DFT results

Formula, System, Theory, Remark, Result
gas-phase reaction Sb(NEt2)3 + NH3 → Sb(NH2)(NEt2)2 + HNEt2, -, r2SCAN-D4//PBE0-D3(BJ), not checked against measurements; the barrier from the reactants' complex may be much higher, one-step activation enthalpy at 298 K relative to the separated reactants 59.1 kJ/mol
the gas-phase reaction SiH3(NMe2) + H2O → SiH3(OH) + HNMe2, -, CCSD(T)//PBE0-D3(BJ), not checked against measurements; the barrier from the reactants' complex may be much higher, one-step activation enthalpy at 298 K relative to the separated reactants 66.5 kJ/mol
the gas-phase reaction SeH(OtBu) → Se + tBuOH, -, PBE0-D3(BJ), not checked against measurements; the products need a change of spin, one-step enthalpic barrier at 298 K 161.0 kJ/mol; molar entropy of activation for one step at 298 K and 1 bar -2 J/(mol K)
gas-phase reaction HiPr-amd → CH3CH(CH3)NHC(CH3)NH + CH3CHCH2, "HiPr-amd: N,N'-diisopropylacetamidine", rev-vdW-DF2//PBE0-D3(BJ), the same calculation in ωB97M-V missed its lab check on main-group barriers, enthalpy barrier at 298 K for one step 234.2 kJ/mol